Crystal & Symmetry & Case & Theory & Shear modulus [GPa] & Young's modulus [GPa] \\
\hline
CuFeO2 & R-3m & - & r2SCAN+U & 49 & 134 \\
OsSiTa & Pnma, #62 & - & r2SCAN & 125 & 327 \\
LiNbO3-type NiO$_3$Pb & - & - & r2SCAN+U & 69 & 180 \\
Be$_2$N$_6$Si$_3$Zn & C2, #5 & - & r2SCAN & 161 & 391 \\
Bi$_2$Ge$_2$Se$_5$ & P-3m1, #164 & - & r2SCAN+rVV10 & 20 & 49 \\
NdRuSi$_2$ & P2$_1$/m, #11 & - & r2SCAN & 67 & 172 \\
Mn$_2$NiTe$_4$ & P2$_1$/c, #14 & - & r2SCAN+rVV10 & 15 & 36 \\
As$_4$Te$_4$ & P-1, #2 & non-spin-polarized & r2SCAN+rVV10 & 8.7 & 22 \\